With PBEsol, we obtain for Ca3Fe2PbO9 (P-3m1) an electronic density of states near the Fermi level (within about 0.4 eV) of 0.256 states/eV per atom, a spin polarisation of the electronic states near the Fermi level of -64.45 %, a Voigt–Reuss–Hill shear modulus of 52.80 GPa, a VRH-averaged elastic modulus E of 130.6 GPa, a C11 of 191.6 GPa and a C12 of 68.30 GPa.